Crystal & Symmetry & Case & Functional & Remark & Result \\
\hline
O'3-NaNiO2 & C2/m & (100) surface, 7.5 Å film & DFT (PBEsol) & doubtful: the average over energy may be far from the value at the Fermi level itself, and can even change the other way & spin polarisation near the Fermi level -50.30 % \\
C54 TiGe2 & Fddd & (001) surface, 6.5 Å film & DFT-LDA & - & density of states within about 0.2 eV of the Fermi level 1.082 states/eV per atom \\